Calculated properties

Q: What does r2SCAN+rVV10 give for ordered Mg$_{0.4}$Zn$_{0.6}$Te (No. 44)?
A: The formation energy per atom is -0.71 eV atom⁻¹.

Task: estimate the DFT (LDA) result for VCu2Zn (P4/mmm) (remark: doubtful: it includes the strain energy of another functional's geometry).
Answer: formation energy per atom 0.01 eV atom⁻¹